compound	case	theory	remark	E_vac − E_CBM [eV]
gallium(II) sulfide	sheet	HSE06	-	3.52
W₂MoS₃Se₃	sheet	PBE	doubtful	3.70
GeSb₂STe₃	sheet, +0.8% uniaxial strain along the shortest lattice vector	r2SCAN	doubtful	4.12
Sn₃PbO₄	sheet	PBE	doubtful	2.56
GST124	sheet	RPBE	-	3.92
AsSbSeTe₂	sheet	optB88-vdW	-	4.43
SnBiSbTe4	sheet, -1.5% biaxial strain in its plane	HSE06@PBE	doubtful	3.86
GeSb2S4	sheet	HSEsol	doubtful	5.97